First-principles data

With PBEsol, we obtain for Cu2AgAu in P2/m (on the lattice of Pd2AgAu) a softest optical mode frequency at q = 0 (negative if unstable) of 34.19 1/cm. Calculations on Ga5As4Sb in I-4 with PBEsol yield a bulk modulus of 65 GPa. Calculations on monoclinic FeBiTe in P2$_1$/c with r2SCAN yield a formation energy of 0.16 eV/atom. Calculations on trigonal MgCd$_2$Zn$_3$Se$_6$ in P3m1 with PBEsol yield a hole eff. mass (directional harmonic avg.) of 0.300 m₀, a VRH shear modulus G of 19.81 GPa, a Hill Young's modulus E$_H$ of 53.17 GPa, a c$_{11}$ of 86.59 GPa and a c$_{12}$ of 41.06 GPa. With PBEsol, we obtain for hexagonal TiSi in P6$_3$/mmc (remark: without LO-TO splitting) an ω$_{max}$(Γ) of 436 1/cm. With HSE06, we obtain for Mn3Co in Pm-3m (remark: doubtful) a density of electronic states g(E) within roughly 0.4 eV on either side of the Fermi level of 0.739 states/eV per atom. Calculations on trigonal Ti$_2$Zr$_3$WC$_3$ in P3m1 with HSE06 yield a computed energy gap of 0.00 eV. Calculations on tetragonal Al$_3$P$_2$Sb in I$\bar{4}$m2 with GLLB-SC yield a computed energy gap of 1.86 eV. Calculations on tetragonal Ti$_2$Ge in I4/mcm with r2SCAN+rVV10 yield a formation energy of -0.65 eV/atom. With LDA, we obtain for In3GaAs3P in R3m (remark: doubtful: it includes the strain energy of another functional's geometry) a formation energy of -0.19 eV/atom. With r2SCAN, we obtain for hexagonal ZrNi$_2$Hg$_3$ in P6/mmm a formation energy of 0.26 eV/atom. Calculations on tetragonal RbNa$_2$SbO$_4$ in I$\bar{4}$2m (ε$_{biax}$ = +3% in the (001) plane) with r2SCAN yield a lattice strain Δd/d$_0$ of the (001) planes of -2.841 %. With PBEsol, we obtain for monoclinic Rb$_2$AgInI$_4$ in P2/m a bulk modulus of 14 GPa. With PET-OMat-S (machine-learned potential), we obtain for rhombohedral Ca$_2$Rh$_3$Zn in R$\bar{3}$m an atomic volume of 18.2 Å³ per atom. Calculations on hexagonal LiBeBi in P6$_3$mc with HLE16 yield a computed energy gap of 0.77 eV. Calculations on double perovskite Cs2NaScBr6 in Fm-3m with r2SCAN yield a computed energy gap of 3.56 eV. With PBEsol, we obtain for rhombohedral GaAl$_3$BAs$_5$ in R3m (ε$_{biax}$ = -1.5% in the (0001) plane) (remark: without LO-TO splitting) an ω$_{max}$(Γ) of 634 1/cm. Calculations on Ti3WRu2 in P4/mmm with PBEsol yield a density of electronic states g(E) within roughly 0.2 eV on either side of the Fermi level of 0.577 states/eV per atom, a VRH shear modulus G of 98.29 GPa, a Hill Young's modulus E$_H$ of 257.3 GPa, a c$_{11}$ of 377.3 GPa, a c$_{12}$ of 161.0 GPa and a c$_{13}$ of 144.2 GPa. Calculations on orthorhombic ordered ZrNbSn$_{0.5}$Ge$_{0.5}$ in Cmcm with rVV10 (remark: doubtful: it includes the strain energy of another functional's geometry) yield a mixing energy relative to ZrNbSn and ZrNbGe in the I4/mmm structure of 31.38 meV atom⁻¹. With PBEsol, we obtain for orthorhombic GeN in Pnnm a computed energy gap of 0.93 eV. With r2SCAN+D3(BJ), we obtain for trigonal ordered W$_{0.75}$Mo$_{0.25}$STe in P3m1 (ε$_{biax}$ = -2% in the (0001) plane) an atomic volume of 20.7 Å³ per atom. Calculations on HfNi2Cu in I4/mmm with HSE06 yield a softest optical mode frequency at q = 0 (negative if unstable) of 130.3 1/cm. Calculations on tetragonal RuIr$_2$ in I4/mmm (same cell size and shape as RuPt$_2$) with LDA+SOC yield a computed energy gap of 0.00 eV. Calculations on BaSr5Si2O10 in Fmm2 (-3.6% biaxial strain in the (001) plane, other dimensions held) with SOGGA11 yield a computed E$_g$ (direct) of 4.222 eV. Calculations on IrCoSi2 in P21 with optB88-vdW (remark: doubtful: it includes the strain energy of another functional's geometry) yield a formation energy of -0.45 eV/atom. Calculations on rhombohedral GaSF in R3m (pressurized to 8 GPa) with HSE06+BSE yield a real part of the complex refractive index at 589 nm with excitonic effects of 2.264. With r2SCAN, we obtain for trigonal LaY$_2$NC$_2$ in P$\bar{3}$m1 (ε$_{biax}$ = +2% in the (0001) plane) a lattice strain Δd/d$_0$ of the (0001) planes of -1.334 %. Calculations on monoclinic ordered SrBr$_{0.75}$Cl$_{1.25}$ in Pm with HSE06 yield a computed E$_g$ (direct) of 6.174 eV. With HSE06, we obtain for rhombohedral Ag$_3$AuS$_2$ in R$\bar{3}$m a mass density of 6.162 g/cm³, a mean NN distance of 2.327 Å, a unit-cell edge length a of 7.897 Å, a lattice parameter c of 8.753 Å and a ⟨d$_{NN}$⟩ (S site, 4-fold coordination) of 2.346 Å. In the lab, Ag3AuS2 (uytenbogaardtite, R-3c) shows a density of 8.3 g/cm³. With r2SCAN+D3(BJ)-ATM, we obtain for monoclinic Na$_2$YBiO$_4$ in P2/m (pressurized to 5 GPa) an atomic volume of 13.5 Å³ per atom. With PET-OMat-S (machine-learned potential), we obtain for cubic SrLaInSn in F$\bar{4}$3m a softest optical mode frequency at q = 0 (negative if unstable) of 85.22 1/cm. Calculations on Sr2PdPtO6 in P312 with SevenNet-0 (machine-learned potential) yield a bulk modulus of 85 GPa.